PBEsol ΔSCF on r2SCAN+rVV10 geometries gives a Cl atom (bonded to Al) of intact adsorbed AlMe2Cl on amorphous SiO₂ surface at a coverage of 4.1 Si-CH₃ groups per nm² (coverage = 0.69/nm2) (remark: its lab check passed, but had no case like this; one small patch, and a learned potential made the glass) a binding energy Eb of the chlorine 2p3/2 level with respect to the vacuum level of the surface without adsorbates (calibrated to one measured line) of 203.27 eV.

r2SCAN ΔSCF on r2SCAN+rVV10 geometries gives an N atom (bonded to 2 C and Zr, and to Ti of the surface; N-C 1.46 Å, N-Zr 2.20 Å, N-surface Ti 2.27 Å) of intact adsorbed ZrCp(NMe2)3 on pristine TiN(100) (coverage = 0.86/nm2) (remark: its lab check passed, but had no case like this) a N 1s binding energy (referenced to the Fermi level, calibrated to one measured line) of 399.31 eV, an EB(N 1s) − EB(substrate N 1s) of 2.09 eV, an initial-state contribution to the N 1s core-level shift relative to the substrate peak of 1.10 eV and a ΔBE_final(N 1s) vs. substrate peak of 0.99 eV.

transition-state theory on optB88-vdW//r2SCAN+rVV10 gives the reaction [C6H6N]* + GaMe3 → Me* + [C6H6N]GaMe2 (GaMe3 = trimethylgallium) at a full inhibitor layer of aniline (bound by aniline + OH* → C6H6N* + H2O; 4.5 per nm²), less one molecule per cell, on amorphous Al₂O₃ with 7.2 OH/nm² (at a gas pressure of 10 Pa, in a 1.11 nm² simulation cell) (remark: not checked against measurements; an unconfirmed saddle; one patch of a glass that a learned potential made; the slab has a lower form; with estimated vibrations) a base-10 logarithm of the unimolecular rate constant from the adsorbed state in s⁻¹ at 250 °C of -3.4.

PBE0-D3(BJ)//ωB97X-D3(BJ) predicts that gaseous TeO2F2 (name: difluorodioxotellurium) (remark: this method's mean absolute error is over its lab check's limit) has an adiabatic electron affinity of 3.40 eV.

HSE06 ΔSCF on r2SCAN+rVV10 geometries gives a C atom (in C7H12HfNO; bonded to 3 H and N; one of 2 alike) of the adsorbed product of the step O-Hf(C5H5)(NMe2)2* + H2O → O-Hf(C5H5)(NMe2)(OH)* + HNMe2 (earlier: HfCp(NMe2)3 binds at O-H and loses NMe2 as HNMe2) on hydroxylated (-111) surface of monoclinic ZrO₂ with 4.5 bridging OH groups per nm² (coverage = 0.75/nm2) (remark: its lab check passed, but had no case like this; the product may have lower forms) a binding energy Eb of the carbon 1s level with respect to the vacuum level of the surface without adsorbates (calibrated to one measured line) of 290.25 eV.

r2SCAN meta-GGA predicts that an O atom (bonded to 2 In, 1 Ga and 1 Zn; 2.77 Å from the defect) at an O vacancy holding one H (charge -1; as H on metal; the missing O was bonded to 2 In and 2 Zn; nearest metals In at 1.3 Å, In at 1.7 Å, In at 2.8 Å, Zn at 3.8 Å and Ga at 3.8 Å) in amorphous In-Ga-Zn oxide (In:Ga:Zn = 3:1:2) (remark: not checked against measurements; a learned potential made the glass; metals trap two of the electrons, and in HSE06 such forms are almost never as stable as charge +1; without the cell's charged background, about 0.2 eV higher per unit of positive charge; with the core hole its sign may differ) has an initial-state contribution to the O 1s binding energy shift from the average over O atoms in the defect-free film of -0.35 eV and a defect-induced initial-state shift in the O 1s binding energy of the same atom of -0.05 eV.

r2SCAN meta-GGA gives a Zn atom (bonded to 5 O; 3.57 Å from the defect) at an O vacancy (charge +2; the missing O was bonded to 3 In and 2 Zn; nearest metals In at 2.5 Å, In at 2.5 Å, Zn at 2.5 Å, In at 2.6 Å and Zn at 2.7 Å) in amorphous ternary oxide containing indium and zinc in a mole ratio of 1 to 5 (remark: such values missed their lab check; a learned potential made the glass; the sign means little, as η is near 1) a ⁶⁷Zn C_Q of -16.5 MHz and a quadrupolar asymmetry of 0.95.

HSE06 hybrid DFT predicts that interstitial Ti in zinc-blende AlP (space group F-43m) (remark: a lower state may be missing; less sure for a partly filled d or f shell; this method missed its lab check) has a (2+/1+) level relative to the valence band maximum of 0.90 eV and a (2+/1+) level's depth below the conduction band minimum of 1.38 eV.

harmonic transition-state theory on optB88-vdW//rev-vdW-DF2 predicts that the reaction RhCp(CO)* → Rh(Cp)* + CO* on Rh(111) (remark: the same calculation in rev-vdW-DF2 missed its lab check on barriers) has a log10 kf(200 °C) in s⁻¹ of 11.4, a log10 kf(300 °C) in s⁻¹ of 11.8, a log10 kf(400 °C) in s⁻¹ of 12.1 and a log10 of the reverse reaction rate per site in s⁻¹ at unit coverages and 300 °C of 10.8.

r2SCAN + one-dimensional multiphonon theory with HSE06 coupling gives a substitutional Na impurity at the Hf site in m-HfO₂ (N↑ − N↓ equivalent to 1 μB at q = -2 and 0 μB at q = -3) (remark: one charge is never the lowest (negative U); the host also self-traps holes; from an extrapolated curve; other routes probably dominate; such values missed their lab check badly, and real capture can be far faster) a σp (direct multiphonon, 300 K, q = -3) of 1.6e-15 cm².

PBE0-D3(BJ) predicts that gaseous Ti(CH2Ph)Cl3 has a central-atom-to-ligand Ti-C distance of 2.044 Å, a central-atom-to-ligand Ti-Cl distance of 2.186 Å, a q_IAO of the central Ti of 1.24 e and a Q_Bader of the central Ti of 2.00 e.

rev-vdW-DF2 predicts that the reaction Si3H8* → SiH3SiH2SiH2* + H* on Si-terminated tetragonal MoSi2(112) has a TS Si···H distance (bond cleavage) of 1.66 Å, a magnitude of the TS imaginary frequency with the slab atoms held fixed of 205 1/cm, a total net Bader charge of the adsorbed species in the TS geometry of -0.27 e and a ΔZPE‡ (forward) of -0.08 eV.

DD-PBE0 on r2SCAN+rVV10 geometries gives Sr₄Ti₃O₁₀ in the Ruddlesden-Popper structure ((001) film at -2% biaxial strain, space group Cmce) (remark: not checked against measurements) a theoretical bandgap energy of 3.6 eV.

LAK on r2SCAN geometries predicts that an O atom (bonded to 1 In, 1 Ga and 1 Zn; 2.67 Å from the defect) at interstitial H (charge +1; as a hydroxyl; nearest metals Zn at 2.3 Å, Ga at 2.4 Å, In at 2.5 Å, In at 2.8 Å and Zn at 3.0 Å) in amorphous phase of InGaZnO₄ (3 K/ps quench) (remark: such values missed their lab check; a learned potential made the glass; includes a lasting rearrangement of the glass; the sign means little, as η is near 1) has a ¹⁷O quadrupolar coupling constant C_Q of -3.53 MHz.

PBEsol (partly with r2SCAN force constants) + T-matrix and Boltzmann transport gives Mo on Ga's site in zinc-blende GaAs (space group F-43m) (charge -1, no free-carrier scattering, 1e20 defects/cm³) (remark: the same calculation in r2SCAN missed its lab check on dopants that give free carriers; the defect's scattering is probably a little low; the change in the bonds probably reaches beyond the atoms calculated; from a small supercell, whose images affect the defect strongly; sensitive to a small gap between the defect's levels) a κL at 200 K of 41.9 W/mK, a κL at 400 K of 21.2 W/mK and a κL at 600 K of 13.9 W/mK.

r2SCAN+rVV10//rev-vdW-DF2 gives the surface reaction NO(ads) → N(ads) + O(ads) on Al-terminated Al₃Ta(110) (remark: not checked against measurements) a ΔE of reaction with adsorbates at infinite separation of -3.41 eV.